Computed values

- HI* → H* + I* on Mo(111): harmonic transition-state theory on optB88-vdW//rev-vdW-DF2 (remark: the same calculation in rev-vdW-DF2 missed its lab check on barriers) log10 kf(200 °C) in s⁻¹ 12.2, log10 kf(300 °C) in s⁻¹ 12.3, log10 kf(400 °C) in s⁻¹ 12.4, base-10 logarithm of the per-site reverse rate constant in s⁻¹ at 300 °C and unit coverages -9.1, reactive sticking coefficient at 300 °C (log10) 0.0
- MeSH adsorbed on amorphous SiO2 with 4.1 OH per nm², coverage 0.69 per nm², intact: ωB97M-V//r2SCAN+rVV10 (remark: the same calculation in r2SCAN+rVV10 missed its lab check; one small patch, and a learned potential made the glass; the surface is metastable, as it has a lower form) Ead (negative values indicate attraction to the surface) -0.63 eV
- a stack of HfO2 on Ge(001), interface 2, the lower (001) face of Ge against HfO2: DFT-r2SCAN (remark: one small model of the interface; the same calculation in HSE06 missed its lab check) VBM difference, Ge minus amorphous HfO2 1.25 eV, ΔEC = EC(a-HfO2) − EC(Ge) 2.93 eV
- β-Si3N4(0001) with surface densities of 6.0 nm⁻² for NH2 and 6.0 nm⁻² for NH, band of the antisymmetric Mo-C stretch of C bonded to Mo and O (mixed with the skeletal bend at C bonded to Mo and O; 2 modes per cell) at the reacting site after the step Mo(CO)6 → Mo(CO)5* + CO, 1.5 nm² cell: DFT-PBEsol (remark: not checked against measurements; the product may have lower forms) out-of-plane IR intensity per cell 0.4 km/mol
- formation of [Si(C2H4NO2)(OH)5]²⁻ and H⁺ from [Si(C2H4NO2)(OH)4]⁻ and H2O in water, ligand, in any protonation state: glycinate: ωB97M-V/C-PCM//B3LYP-D4 with no outer waters and a literature proton hydration energy (remark: the same calculation in ωB97M-V/SMD missed its lab check) acid ionization constant (pK_a) at 25 °C 25.7
- interstitial H in amorphous In2O3, mean over sites: DFT-HSE06 (remark: a learned potential made the glass; not checked against measurements) lowest barrier for a single proton hop to another O in the +1 charge state 0.59 eV
- reactant complex of the gas-phase abstraction Ni(EtCp)2 + OH → Ni(cyclo[C(CHCH3)CHCHCHCH])(EtCp) + H2O, doublet: ωB97M-V//ωB97X-D3(BJ) (remark: not checked against measurements) ΔH_298 with respect to the isolated reactants -102.9 kJ mol⁻¹
- gaseous Si(CF3)⁻, anion of: (trifluoromethyl)silicon: ωB97M-V//ωB97X-D3(BJ) multiplicity of the most stable spin state 3
- isolated system of one neutral zinc atom and one neutral iodine atom, lowest electronic state found, spin-unrestricted: scalar-relativistic r2SCAN expectation value of the total spin-squared operator S² at r = 0.7 Å 0.76, expectation value of the total spin-squared operator S² at r = 0.8 Å 0.75, expectation value of the total spin-squared operator S² at r = 0.9 Å 0.75, expectation value of the total spin-squared operator S² at r = 1 Å 0.75, expectation value of the total spin-squared operator S² at r = 1.1 Å 0.75, expectation value of the total spin-squared operator S² at r = 1.2 Å 0.75
- gaseous SiH2(OH), name: dihydrido(hydroxo)silicon: binary-encounter-Bethe (BEB) theory on Hartree-Fock orbitals with an ωB97M-V threshold (remark: not checked against measurements) total electron-impact ionization cross section at 10 eV 0.264 Å², total electron-impact ionization cross section at 12 eV 0.536 Å², total electron-impact ionization cross section at 15 eV 1.06 Å², total electron-impact ionization cross section at 20 eV 2.27 Å², total electron-impact ionization cross section at 30 eV 4.08 Å², total electron-impact ionization cross section at 50 eV 5.44 Å²
- hydroxylated monoclinic ZrO2(-111), with 4.5 bridging OH per nm², after replacing 3.0 OH per nm² by Cl, reaction OH(surface) + 1/2 Cl2(g) → Cl(surface) + 1/2 O2(g) + 1/2 H2(g), 1.33 nm² cell: HSE06//r2SCAN+rVV10 (remark: not checked against measurements) average reaction energy from zero to this coverage 1.15 eV
- vacancy of N in free-standing monolayer h-BN: r2SCAN+rVV10 + spin-orbit coupling (remark: the conduction band edge is a weakly bound state; such values missed their lab check) (+/0) thermodynamic transition level below the conduction band edge 3.17 eV, (0/-) thermodynamic transition level below the conduction band edge 0.97 eV